Relaxed structures from a DFT study of a free-standing 0.21 nm thick (11-20) film of Pd2Al3 (P-3m1); 1 atomic layer

They can include metastable forms, forms that only their symmetry keeps from distorting, and reference structures, such as a clean host or a free molecule. Many lattices were held, and may come from another functional.

A film (3 Al and 2 Pd atoms), relaxed in PBEsol:
5
Lattice="5.1589 0 0 0 7.3065 0 0 0 15" pbc="T T F"
Al 0 0 7.5
Pd 0.714 2.372 7.5
Al 3.352 2.53 7.5
Al 1.807 4.776 7.5
Pd 4.445 4.935 7.5

A film (3 Al and 2 Pd atoms), relaxed in r2SCAN:
5
Lattice="5.1589 0 0 0 7.3065 0 0 0 15" pbc="T T F"
Al 0 0 7.5
Pd 0.706 2.357 7.5
Al 3.353 2.541 7.5
Al 1.806 4.766 7.5
Pd 4.453 4.949 7.5
